DFT results

DFT-r2SCAN run on PbIn2Te4, nanosheet finished: E_f = -0.39 eV/atom
rev-vdW-DF2 run on hexagonal Ge2SiC [P-6m2] finished: E_f = 1.29 eV/atom
RPBE run on orthorhombic Pb3SnTi2O9 [Pmm2] (remark: doubtful: it includes the strain energy of another functional's geometry) finished: E_f = -1.83 eV/atom
DFT-r2SCAN run on monoclinic GaAlN2 [Cm], ordered, space group Cm, 56% unlike pairs (remark: doubtful: it includes the strain energy of another functional's geometry) finished: E_f = -1.11 eV/atom
DFT-PBE run on hexagonal TaWS2Se2 [P-6m2] (remark: doubtful: it includes the strain energy of another functional's geometry) finished: E_f = -0.81 eV/atom
DFT (LDA) run on hexagonal La2Y2Si3 [P-6m2] finished: E_f = -0.34 eV/atom
DFT-PBE run on orthorhombic Cr3Co4B7 [Cmcm] finished: E_f = -0.30 eV/atom
SevenNet-l3i5 (machine-learned potential) run on trigonal Hf2N2S [P-3m1] finished: E_f = -1.80 eV/atom